Simulation summary

Crystal	Space group	System	Method	Remark	Result
Ti4AuSiN2	P-6m2	neutral interstitial gold (Au_i), relative to the pure elements, supercell of 32 atoms	GGA-PBEsol	-	formation enthalpy 2.1 eV
MnPt2Al	-	thin film exposing the (110) face, approximately 12 Å thick	GGA-PBEsol	not the ground state	electron work function 4.8 eV
Ba2SiO2S2	P2_1/m	-	r2SCAN+D4	-	atomic volume 22 Å^3/atom
TaMo3S6Se2	P-6m2	neutral S vacancy (site 2 of 3), 48-atom cell	TM	-	electronic density of states near the Fermi level (within about 0.4 eV) 0.265 states/eV per atom
NaAuO2	Cmcm	Mg substituting for Au, 1 in 8	DD-RSH-CAM	-	computed largest gap near E_F 2.376 eV; M_tot per cell 1 Bohr magnetons; max. atomic spin moment m_s 0.439 Bohr magnetons
Ca2MgS3(100) surface	Immm	thickness t = 11.6 Å	WC	-	EA 2.5 eV
SrRh2Ga2(010) surface	Fddd	thickness t = 7.8 Å	GGA-PBEsol	-	electron work function 3.9 eV
LiZnCl3	Cmc2_1	2D form, thickness 1 layer	vdW-DF3-opt2	-	E_vac − E_VBM 8.0 eV